Simulation summary

[r2SCAN meta-GGA] hexagonal SrIn2N2 (strontium indium nitride) in No. 194: conduction-band density-of-states effective mass = 0.12 mₑ, effective conduction band density of states (300 K) = 1e+18 cm^-3, splitting between the lowest and second-lowest conduction bands = 1.30 eV, effective mass (holes) = 0.37 mₑ, density of states effective mass of holes = 1.2 mₑ, effective DOS Nv (T = 300 K) = 3.1e+19 cm^-3
[HSE06 hybrid DFT] monoclinic C6H6N2O2 in No. 14: calculated band gap = 2.52 eV
[r²SCAN+rVV10] triclinic C8H10N2OS in No. 2: hole effective mass along the c axis = 2.3 mₑ, hole effective mass perpendicular to the bc plane = 4.1 mₑ, mh* (⊥ ac plane) = 42 mₑ
[r2SCAN meta-GGA] Li4PtIrO6 in C2: conduction-band density-of-states effective mass = 23 mₑ, effective conduction band density of states (300 K) = 2.8e+21 cm^-3, gap to the next-higher conduction band in the same spin channel = 1.62 eV, effective mass (holes) = 7.2 mₑ, density of states effective mass of holes = 13 mₑ, effective DOS Nv (T = 300 K) = 1.1e+21 cm^-3
[r²SCAN+rVV10] orthorhombic Cl7H15N6Ta2 in No. 63: energy above the convex hull = 95 meV per atom, cohesive energy of the solid = 3.80 eV/atom, density = 2.95 g/cc, formation enthalpy with spin-orbit coupling = -0.807 eV/atom
[HSE06 hybrid DFT] TlBr5 in Cm: calculated band gap = 2.60 eV
[r²SCAN+U] trigonal CoPt2O6 (cobalt platinum oxide) in No. 162: Co 3d orbital occupancy per atom = 7.1, mean energy of the filled cobalt 3d states measured from the Fermi level = -3.25 eV, Pt 5d orbital occupancy per atom = 7.4, mean energy of the filled platinum 5d states measured from the Fermi level = -4.36 eV, O 2p orbital occupancy per atom = 4.8, mean energy of the filled oxygen 2p states measured from the Fermi level = -3.93 eV
[HSE06 hybrid DFT] LaSn3S6 in P21/m: calculated band gap = 0.00 eV
[r²SCAN+rVV10] tetragonal CdZn3Se4 (cadmium zinc selenide) in No. 115: single-crystal elastic constant C11 = 104 GPa, single-crystal elastic constant C12 = 32.8 GPa, single-crystal elastic constant C13 = 54.3 GPa, single-crystal elastic constant C33 = 86.7 GPa, single-crystal elastic constant C44 = 32.6 GPa, single-crystal elastic constant C66 = 14.8 GPa
[r2SCAN meta-GGA] tetragonal CdThV2O8 (cadmium thorium vanadium oxide) in No. 119: energy above the convex hull = 0.0 meV per atom, cohesive energy of the solid = 6.07 eV/atom, density = 5.68 g/cc, formation enthalpy with spin-orbit coupling = -2.809 eV/atom
[r²SCAN+U] Mg2FeTa2O8 in C2/c: absolute value of the spin moment μS at the Fe site (SOC included) = 3.43 Bohr magnetons, net spin moment with SOC = 4.00 μB per formula unit
[r2SCAN meta-GGA] GdPtP in P-6m2: log-log slope of magnetic moment versus volume = 0.07, modulus of hydrostatic compression = 128 GPa
[r2SCAN meta-GGA] rhombohedral SrYMg2Ni8 intermetallic in No. 160: net magnetization = 0.17 μB/atom
[r2SCAN meta-GGA] orthorhombic Sc2Zn3Ga4 intermetallic in No. 64: energy width ΔE of the hyperbolic window = 0.00 eV, mean imaginary part of the interband dielectric function from 800 to 2500 nm = 51
[r2SCAN meta-GGA] tetragonal LaNi2Ge2 (lanthanum nickel germanide) in No. 139: volume per atom = 17.3 Å3/atom
[r²SCAN+rVV10] monoclinic C12H11IN2S in No. 9: mean net atomic charge of C from Bader analysis = 0.17 e, mean net atomic charge of H from Bader analysis = 0.09 e, mean net atomic charge of N from Bader analysis = -1.34 e, mean net atomic charge of S from Bader analysis = 0.43 e, mean net atomic charge of I from Bader analysis = -0.73 e
[r²SCAN+rVV10] monoclinic Rb2SnI5 (rubidium tin iodide) in No. 8: plasma frequency = 1.77 eV, RMS Fermi velocity = 5.28 ×10⁵ m/s, ρ·λ = 84.8 ×10⁻¹⁶ Ω m², lowest plasma frequency ωp = 0.35 eV, ħω_p (max) = 2.99 eV, ρλ product along the best axis = 29.8 ×10⁻¹⁶ Ω m²
[r2SCAN meta-GGA] cubic MgPd6Pt intermetallic in No. 225: heat of formation = -0.29 eV/atom
[HSE06 hybrid DFT] orthorhombic La3S6Sb in No. 36: calculated smallest valence-to-conduction band separation at the same k-point = 2.13 eV, calculated Eg (with SOC) = 1.96 eV, calculated spin-orbit-corrected direct band-gap energy = 2.10 eV
[r2SCAN meta-GGA] orthorhombic Ti3Ag2In3 intermetallic in No. 71: Ti 3d PDOS at EF (states/eV/Ti atom) = 0.88, Ag 4d PDOS at EF (states/eV/Ag atom) = 0.041, In 5s PDOS at EF (states/eV/In atom) = 0.020, In 5p PDOS at EF (states/eV/In atom) = 0.15
[r²SCAN+rVV10] monoclinic LiSrYSe3 (lithium strontium yttrium selenide) in No. 12: volume per atom = 25.2 Å3/atom
[r²SCAN+rVV10] monoclinic Cs3Dy2US6 (cesium dysprosium uranium sulfide) in No. 12: volume per atom = 29.2 Å3/atom
[r2SCAN meta-GGA] tetragonal AlO6PtTe in No. 102: mean imaginary part of the interband dielectric function from 800 to 2500 nm = 6.1
[r2SCAN meta-GGA] tetragonal Y2Pd2Sn intermetallic in No. 127: (ρλ)_max (worst transport axis) = 21.5 ×10⁻¹⁶ Ω m²